First-principles data

r2SCAN with semicore states gives a Zn atom (bonded to 4 O at 1.95 to 2.01 Å) in In-Ga-Zn oxide (amorphous, 5:1:6 metal atomic ratio) (no defects, quench #5) (remark: such values missed their lab check; a learned potential made the glass) an electric quadrupole interaction constant C_Q(⁶⁷Zn) of 12.2 MHz.